Computed values

With PET-OMAD-S (machine-learned potential), we obtain for GaAl2P3 (space group P3m1) an average volume per atom of 20.3 A^3/atom.
With r2SCAN+rVV10, we obtain for the (110) facet of cubic AlP (9.7-Å-thick slab) an electron affinity χ of 4.62 eV.
With PBEsol, we obtain for Si_Ga in trigonal ordered Ga0.5Al0.5Bi (space group P3m1) (biaxial ε_∥ = +2% on (0001), 11.1% Si) a DOS near E_F (about ±0.4 eV) of 0.135 states/eV per atom.
Calculations on a (110)-oriented slab of SeSn (around 11 angstroms thick, outermost selenium swapped out for tellurium) with PW91 yield a calculated E_g of 0.00 eV.